Computed values

monoclinic HfO2 (space group P21/c), Nb on Hf's site next to Zr on Hf's site, charge 0, spin 1/2, about C1 symmetry, nucleus: Hf with 7 O at 2.04 to 2.24 Å, 3.41 Å from the atom with the most spin | DD-PBE0 on HSE06 geometries | spin-up minus spin-down electron count in the atom's Voronoi cell 0.006 electrons